Simulation summary

Crystal; System; Functional; Remark; Result
tungsten on gallium's site with extra hydrogen near the interface of amorphous SiO₂ on amorphous InGaZnO₄, model 2; distance from interface 1 into the amorphous InGaZnO₄: 2.5 Å; HSE06; "one site in one model; the passivant doesn't stay bonded at the defect; its depth differs with its charge; this method missed its lab check"; isotropic In-115 hyperfine coupling of the atom with the most spin (charge state +3) 7386.9 MHz
V_O near the a-HfO₂/a-InGaZnO₄ interface; mixed Ga/In coordination (1 Ga, 3 In), 4.1 Å inside a-InGaZnO₄ from interface 2; HSE06; "one site in one model; this method missed its lab check"; isotropic In-115 hyperfine coupling of the atom with the most spin (charge state +1) 2121.5 MHz
oxygen vacancy after H addition in the near-interface region of Al₂O₃ (amorphous) on In₂O₃(001) (bixbyite); in bixbyite In₂O₃, 7.3 Å from interface 1; HSE06; "one site in one model; the passivant doesn't stay bonded at the defect; this method missed its lab check"; isotropic In-115 hyperfine coupling of the atom with the most spin (charge state +2) 2802.7 MHz
V_O near the a-Al₂O₃/a-In₃GaZn₂O₈ interface; d = 0.6 Å from interface 2 into a-In₃GaZn₂O₈, first shell 1 Al / 1 Ga / 1 In; HSE06; "one site in one model; this method missed its lab check"; isotropic In-115 hyperfine coupling of the atom with the most spin (charge state +1) 3903.6 MHz
V_O near the a-Al₂O₃/a-InGaZnO₄ interface; d = 6.6 Å from interface 2 into a-InGaZnO₄, first shell 2 Ga / 1 In / 1 Zn; HSE06; "one site in one model; this method missed its lab check"; isotropic In-115 hyperfine coupling of the atom with the most spin (charge state +1) 2751.6 MHz
an O vacancy near the interface of amorphous Al2O3 on amorphous InGaZn4O7; 3.7 Å into the amorphous InGaZn4O7 from interface 1, at a site bonded to 1 In + 3 Zn; HSE06; "one site in one model; this method missed its lab check"; isotropic In-115 hyperfine coupling of the atom with the most spin (charge state +1) 5020.8 MHz